Calculated properties

Task: estimate the r2SCAN result for monoclinic Cs$_{2}$K$_{4}$Zn$_{2}$O$_{5}$ [C2/m, #12].
Answer: enthalpy of formation -1.4 eV per atom

Q: What does r2SCAN give for Re2Al [I4/mmm]?
A: The C$_{abs}$/V of a small sphere in water (400–700 nm) is 5.3 μm²/μm³ and the C$_{abs}$/V of a small sphere in water (700–1350 nm) is 4.1 μm²/μm³.

Task: estimate the r2SCAN result for tetragonal BaAu$_{6}$Ge$_{2}$ [P4/mmm, #123].
Answer: DOS at E$_{F}$ 0.29 per eV per atom

Task: estimate the r2SCAN result for tetragonal Cu(BF$_{4}$)F [P4/n, #85].
Answer: pressure coefficient of the band gap dE_g/dP 19.9 meV/GPa, calculated volume deformation potential of the band gap a$_{V}$ -0.93 eV, calculated V(∂E$_{g}$^dir/∂V) -0.45 eV, fractional change in magnetic moment per fractional change in volume 0.05 and bulk modulus 46.5 GPa